With scalar-relativistic MP2, we obtain for an isolated neutral Fe–Cs atom pair (lowest electronic state found, head-on collision, by centre-of-mass energy) (remark: not checked against measurements; less sure, as one determinant describes the pair poorly; far from CCSD(T), as second order isn't enough) a closest-approach distance at 3 eV of 1.883 Å.
Calculations on an MFM capacitor of P4mm-phase BaTiO$_{3}$ (001) with its O-terminated RuO$_{2}$(110) top and bottom electrodes shorted (11 cation planes thick, ending in BaO, rutile RuO2 strained to fit the film, single domain) with r²SCAN+rVV10 (remark: not checked against measurements; an interface reacted; sensitive to spin) yield a displacement field D in the middle of the film of 23.7 μC/cm2.
With PBEsol at r²SCAN's lattice, we obtain for a Si–Si defect pair (Si$_\text{Hf}$–Si$_\text{Hf}$) in monoclinic HfO$_{2}$ (charge -2, C1 symmetry) an avg. Si–O separation (4 O neighbours, Si of the defect nearer to its closest O) of 1.691 Å and an avg. Si–O separation (3 O neighbours, Si of the defect more distant from its closest O) of 1.796 Å.
With LAK on r²SCAN geometries, we obtain for a Ga atom (bonded to 4 O; 2.42 Å from the defect) at interstitial H (charge -1; as a hydroxyl; nearest metals Ga at 2.4 Å, In at 2.5 Å, Zn at 2.5 Å, In at 2.8 Å and In at 2.8 Å) in amorphous InGaZnO$_{4}$ quenched at 270 K/ps (remark: such values missed their lab check; a learned potential made the glass; metals trap two of the electrons, and in HSE06 such forms are almost never as stable as charge +1; includes a lasting rearrangement of the glass) a ⁷¹Ga C_Q of 21.3 MHz.
Calculations on CH$_{3}$CCH* dissociation to CH$_{3}$CC* + H* at the (111) surface of iridium with harmonic transition-state theory on rev-vdW-DF2 (remark: this method missed its lab check on barriers) yield a log10 of the forward rate constant in s⁻¹ at 200 °C of 1.8, a log10 of the forward rate constant in s⁻¹ at 300 °C of 3.9, a log10 of the forward rate constant in s⁻¹ at 400 °C of 5.4, a base-10 logarithm of the per-site reverse rate constant in s⁻¹ at 300 °C and unit coverages of 6.6 and a log10 of the reaction probability per gas-surface collision at 300 °C of 0.0.
With r²SCAN+rVV10, we obtain for La on Ge's site in alpha-GeTe (R3m) a d$_{NN}$(La–Te) at q = +1 of 3.12 Å and an off-centre displacement of the La atom at charge +1 of 0.38 Å.
With HSE06 on r²SCAN geometries, we obtain for InP:S (F-43m, N_S = 6.1×10²⁰ cm⁻³, 3.12% of P sites) (periodic array of neutral dopants, at the undoped r2SCAN+rVV10 lattice, no spin-orbit coupling) (remark: not checked against measurements; the sampled k-points may miss some valleys) a Fermi level position above the CBM (pristine host, same electron density, compensating jellium) of 0.990 eV.
Calculations on CoCp2 adsorbed on amorphous SiO2 with 4.1 OH per nm² (coverage 0.69 per nm², intact) with r²SCAN+rVV10 (remark: this method missed its lab check; one small patch, and a learned potential made the glass; the surface is metastable, as it has a lower form) yield an adsorption energy E$_{ads}$ (negative = exothermic) of -0.88 eV.
With harmonic transition-state theory on rev-vdW-DF2, we obtain for the surface dissociation step CHOH* + * → COH* + H* on Al/Co-terminated CoAl(110) (remark: this method missed its lab check on barriers; no saddle, as the path falls straight to the products) a log10 of the forward rate constant in s⁻¹ at 200 °C of 13.0, a log10 of the forward rate constant in s⁻¹ at 300 °C of 13.1, a log10 of the forward rate constant in s⁻¹ at 400 °C of 13.1 and a base-10 logarithm of the per-site reverse rate constant in s⁻¹ at 300 °C and unit coverages of 3.2.
Calculations on the gas-phase dissociative ionization e⁻ + Ge(OH)(dmap) → Ge(dmap) + OH⁺ + 2 e⁻ (dmap: 1-dimethylamino-2-propoxo) with r²SCAN-D4//ωB97X-D3(BJ) (remark: not checked against measurements) yield a minimum energy thermochemically required for the reaction at 0 K of 17.27 eV.
With r²SCAN+rVV10, we obtain for the etch step (*Si)2(*SiH)Si(NH2) + HCl(g) → (*Si)2(*SiH)SiCl + NH3(g) (HCl replacing NH2) on Si(100)-(2×1) fully covered by NH$_{2}$–Si–Si–H dimers, all oriented the same way within the row (1.18 nm² cell) (remark: its k-points omit Γ, so the gap may be too wide) a calculated pre-reaction bandgap of the thin slab with surface states of 1.52 eV and a calculated thin-slab band gap including surface states after the reaction step and removal of any gaseous product of 1.56 eV.
With RPBE//r²SCAN+rVV10, we obtain for the reaction Al* + 3 F* + 3 Sn(acac)2(g) → Al vacancy + Al(acac)3(g) + 3 SnF(acac)(g) at a top Al atom (originally bonded to 2 O and 2 F) on amorphous Al$_{2}$O$_{3}$ with 7.2×10¹⁴ F atoms/cm² (1.11 nm² cell) (remark: r2SCAN+rVV10 missed its lab check on which materials etch; one patch of a glass that a learned potential made; the surface is metastable, as it has a lower form) an energy of the overall reaction per atom removed of -0.15 eV.
Calculations on gaseous c-C3F6 (name: hexafluorocyclopropane) with binary-encounter-Bethe (BEB) theory on Hartree-Fock orbitals with an ωB97M-V threshold (remark: not checked against measurements) yield an electron-impact total ionization cross section (TICS) at 200 eV of 9.04 Å², an electron-impact total ionization cross section (TICS) at 500 eV of 6.12 Å² and an electron-impact total ionization cross section (TICS) at 1000 eV of 3.93 Å².
Calculations on InAs:P (F-43m, [P] = 1.1×10²¹ cm⁻³, 6.25% of the As sublattice) (periodic array of neutral dopants, at the undoped r2SCAN+rVV10 lattice, no spin-orbit coupling) with HSE06 on r²SCAN geometries (remark: not checked against measurements) yield a number of free carriers each dopant contributes to the host bands of 0.00, a calculated undoped host band gap of 0.377 eV and a calculated eigenvalue gap between occupied and empty bands of the doped system on the k-mesh used of 0.399 eV.
Calculations on TiF$_{2}$(ads) on the mixed Si–Ti termination of C54-TiSi$_{2}$(131) (unit cell edges a < b < c) with r²SCAN+rVV10//rev-vdW-DF2 (remark: the same calculation in rev-vdW-DF2 missed its lab check) yield a ΔE$_{f}$ (vs. Ti(s), HF(g), H$_{2}$(g)) of -5.55 eV.
Calculations on phosphorus substituted for aluminum at the coincidence-site-lattice (CSL) interface of Al$_{3}$Sc(111) and Ru(0001) (one solute atom per 0.87 nm², matched at 3:13 surface cells, rotated by 16.1°, Ru strained by 2.7% and 2.7%) with RPBE (remark: the same calculation in r2SCAN missed its lab check; an idealized interface, with no sites tried inside the Ru; the conductor would break within itself first) yield a Δ(2γ_int) per solute atom in the Rice-Wang model, solute on the Ru fracture surface (negative = embrittling) of -0.65 eV.